First-principles data

Compound, Symmetry, Case, Functional, Remark, Result
chalcopyrite ZnSiN2, -, -0.5% equibiaxial strain in (001), r2SCAN, -, strain energy Es 0.505 meV/atom; mean in-plane normal stress in the tension-positive convention -1.489 GPa
CrCo5, P-62m, on the lattice of CrIr5, SevenNet-l3i5 (machine-learned potential), doubtful: this method may have relaxed the cell to another structure than the given one, lowest optical phonon frequency at Γ (imaginary shown as negative) -71.83 cm⁻¹
Y2La2Ge2O, "I4/mmm, No. 139", constrained to the La2Y2Sn2O lattice, PBEsol, doubtful, ρ(300 K) 207.7 μΩ cm
Sn2HfSe4Te2, "C2/m, No. 12", -, HSE06+D3(BJ), doubtful: it includes the strain energy of another functional's geometry, ΔE_mix vs. C2/m Hf3Se4Te2 and C2/m Sn3Se4Te2 -0.281 meV/atom